DFT results

| crystal | space group | functional | surface energy [J/m2] |
|---|---|---|---|
| (10$\bar{1}$) Ag$_2$Zn$_2$ThSiO$_4$(AsO$_4$)$_2$ surface | C2/c | r²SCAN | 0.60 |